Computed values

[DD-RSH-CAM] zinc-blende InSb (F-43m), Zr on In's site: distance from the Zr atom to its nearest neighbour, Sb (charge +1) = 2.81 Å, displacement of the Zr atom from the lattice site (charge +1) = 0.14 Å
[HSE06 on r²SCAN+rVV10 geometries] layered hexagonal AlN doped with 33.3 cat% Dy, held flat, zero stress, one Al₃₂Dy₁₆N₄₈ special quasirandom structure (SQS) (remark: not checked against measurements; 4f levels left out): highest filled level relative to the wurtzite phase's (aligned at the anions) = 0.97 eV, lowest empty level relative to the wurtzite phase's (aligned at the anions) = -0.49 eV
[CCSD(T)//PBE0-D3(BJ)] gas-phase reaction InH2(SH) → InH + H2S (remark: not checked against measurements): activation enthalpy at 298 K (one step) = 191.4 kJ/mol
[LAK on r²SCAN geometries] hexagonal SiC (4H, P6₃mc) containing 3.8×10²⁰ Te atoms/cm³ in place of 0.781% of the Si atoms, dopants: neutral and periodic, site: hexagonal, neighbors: 4 C, lattice: undoped r2SCAN, site symmetry: 3m, SOC: off (remark: not checked against measurements; another form is close in energy, and other methods may prefer it; one dopant per cell can't show mixed charge states): number of free carriers per dopant in the host's bands = 0.00